Simulation summary

Q: What does optB88-vdW//rev-vdW-DF2 give for the reaction Rh(C2H4)2(Cp)* → Rh(C2H4)2* + (Cp)* on Rh(111) precovered with 5.1 O per nm² (slab cell with a surface area of 1.57 nm²) (remark: the same calculation in rev-vdW-DF2 missed its lab check on clean surfaces' barriers; only an estimate, as no saddle converged)?
A: The activation energy from the adsorbed reactant is 1.03 eV.